Calculated properties

| formula | symmetry | theory | remark | result |
|---|---|---|---|---|
| InSbS | Cm, No. 8 | r²SCAN+SOC | The undoped crystal's own electrons and holes change the coefficient by 10 μV/K or more up to 10¹⁸ per cm³ at 900 K, and the second set's often at heavier doping and lower temperature too. Those values hang on the gap, and on giving electrons and holes the same relaxation time. r2SCAN usually makes a gap too narrow. HSE06 gives these bands a gap of 1.22 eV | intrinsic thermopower along the most conductive direction at 600 K -488 uV/K; intrinsic thermopower along the most conductive direction at 900 K -326 uV/K; intrinsic thermopower along the second most conductive direction at 600 K -1 uV/K; intrinsic thermopower along the second most conductive direction at 900 K -10 uV/K; Seebeck coefficient S of the undoped material at 600 K along the principal axis of lowest conductivity -382 uV/K; Seebeck coefficient S of the undoped material at 900 K along the principal axis of lowest conductivity -291 uV/K |
| YSe2 | P21/c, No. 14 | HSE06+SOC | - | Seebeck coefficient S of the undoped material at 300 K along the principal axis of lowest conductivity -806 uV/K; Seebeck coefficient S of the undoped material at 600 K along the principal axis of lowest conductivity -495 uV/K; Seebeck coefficient S of the undoped material at 900 K along the principal axis of lowest conductivity -381 uV/K |
| Hg2CdTe3 | Cc | HSE06+SOC | - | Seebeck coefficient S of the undoped material at 300 K along the principal axis of lowest conductivity -243 uV/K; Seebeck coefficient S of the undoped material at 600 K along the principal axis of lowest conductivity -134 uV/K; Seebeck coefficient S of the undoped material at 900 K along the principal axis of lowest conductivity -102 uV/K |
| orthorhombic Cu2CdGeS4 | - | HSE06+SOC | - | intrinsic Seebeck coefficient at 900 K -658 uV/K |
| AgPt2S4 | P2/m, No. 10 | HSE06+SOC | - | intrinsic thermopower along the most conductive direction at 600 K -213 uV/K; intrinsic thermopower along the most conductive direction at 900 K -453 uV/K; intrinsic thermopower along the second most conductive direction at 600 K -330 uV/K; intrinsic thermopower along the second most conductive direction at 900 K -537 uV/K; Seebeck coefficient S of the undoped material at 600 K along the principal axis of lowest conductivity -710 uV/K; Seebeck coefficient S of the undoped material at 900 K along the principal axis of lowest conductivity -11 uV/K |
| AgZnAsO4 | I-4, No. 82 | r²SCAN+SOC | - | intrinsic Seebeck coefficient at 900 K -624 uV/K |
| Ta2Co2AlSb | I-42d | HSE06+SOC | - | intrinsic a-axis thermopower at 900 K -159 uV/K; intrinsic Scc(600 K) -568 uV/K; intrinsic Scc(900 K) -482 uV/K |
| ordered Hg0.5Cd0.5Te0.5Se0.5 | R3m, No. 160 | r²SCAN+SOC | The undoped crystal's own electrons and holes change the coefficient by 10 μV/K or more up to 10¹⁹ per cm³ at 300 K, up to 10¹⁹ at 600 K and up to 10²⁰ at 900 K, and the second set's often at heavier doping and lower temperature too. Those values, of which some even have their sign reversed, hang on the overlap, and on giving electrons and holes the same relaxation time. r2SCAN can close a real gap. HSE06 gives these bands a gap of 0.10 eV | intrinsic Seebeck coefficient at 300 K -18 uV/K; intrinsic Seebeck coefficient at 600 K -32 uV/K; intrinsic Seebeck coefficient at 900 K -40 uV/K |